First-principles data

clean InSb (110) facet, reaction GaCl3(g) → GaCl2* + Cl* (dissociative adsorption; GaCl2 goes to the Sb atom and Cl to the In atom) at two bonded surface atoms (bare In and bare Sb), 1.80 nm² slab cell by transition-state theory on ωB97M-V//r²SCAN+rVV10 (remark: r2SCAN+rVV10 missed its lab check on barriers) -> log10 of the rate coefficient in s⁻¹ for crossing the barrier out of the adsorbed state at 300 °C 5.7, log10 of the rate coefficient in s⁻¹ for crossing the barrier out of the adsorbed state at 400 °C 6.8, log10 of the rate coefficient in s⁻¹ for crossing the barrier out of the adsorbed state at 500 °C 7.6
Si(100)-(2×1):F with one F on each dimer atom, etch step (*Si)SiF3 + Cl(g) → *Si• + SiClF3(g) (Cl• breaking the last Si-Si back bond; once the site has reacted with 2 F2), lateral cell area of 1.18 nm² by transition-state theory on rev-vdW-DF2//r²SCAN+rVV10 (remark: r2SCAN+rVV10 missed its lab check on barriers; a barrierless path may exist; semilocal DFT tends to lower or remove radicals' barriers) -> log10 of the unimolecular rate constant in s⁻¹ at 25 °C, adsorbed state to transition state 11.3, log10 of the unimolecular rate constant in s⁻¹ at 250 °C, adsorbed state to transition state 11.7
Si(001)-2×1 surface with a single subsurface Ge atom beneath the reactive site, otherwise clean, reaction GeH3* → GeH2* + H* (decomposition of an adsorbed fragment; the group's H moves to a surface Si atom that is two bonds from its site) at the two atoms of one dimer (Si-GeH3 and Si-H), 2.36 nm² slab cell by transition-state theory on RPBE//r²SCAN+rVV10 (remark: r2SCAN+rVV10 missed its lab check on barriers; a lower path may exist; may be too high, as neighbouring dimers tilt alike at a saddle) -> log10 of the rate constant in s⁻¹ at 400 °C 6.1, log10 of the rate constant in s⁻¹ at 600 °C 7.5, log10 of the rate constant in s⁻¹ at 800 °C 8.3, log10 of the rate constant in s⁻¹ at 1000 °C 8.9
zinc-blende-structure ZnS(110) with one H2S on each top Zn, two intact for every one split into SH and H, reaction S-H* + TiCl4 → S-TiCl3* + HCl (first ligand exchange), 1.22 nm² slab cell by transition-state theory on ωB97M-V//r²SCAN+rVV10 (remark: r2SCAN+rVV10 missed its lab check on barriers; the reference surface relaxed to a lower form) -> log10 of the rate coefficient in s⁻¹ for crossing the barrier out of the adsorbed state at 300 °C 5.3, log10 of the rate coefficient in s⁻¹ for crossing the barrier out of the adsorbed state at 400 °C 6.3